First-principles data

crystal, symmetry, case, method, remark, mean distance between the barium site and the 9 closest atoms [Å]
BaC2, C2/m, on the lattice of CaC2, r2SCAN, "doubtful: a control may not isolate what it is meant to, or may not be quite as described", 2.786